First-principles data

MgHfAs2 in R-3m, (10-14) surface by r²SCAN → surface energy σ 0.61 J/m²
TlPt3O4 in Fm-3m by HSE → calculated Eg 2.39 eV